Task: estimate the PET-OMat-S (machine-learned potential) result for ZrCuAl2 (#63).
Answer: modulus of rigidity (Hill average) 56.27 GPa, Young's modulus (Voigt–Reuss–Hill average) 145.2 GPa, ν (Hill average) 0.290, polycrystalline longitudinal sound velocity 5.998 km/s, polycrystalline transverse sound velocity 3.261 km/s and Debye temperature (elastic) 426.5 K